Calculated properties

At the r2SCAN meta-GGA level, Mg5HgO6 [P-3m1] shows a mass density of 5.728 g cm⁻³, an average nearest-neighbor distance of 2.134 Å, a unit cell dimension a of 3.028 Å, a unit cell dimension c of 15.26 Å and a mean bond length between the Hg site and its 6 nearest neighbours of 2.418 Å.
According to vdW-DF2, TaWTiC3 [R3] has a formation energy of -0.15 eV atom⁻¹.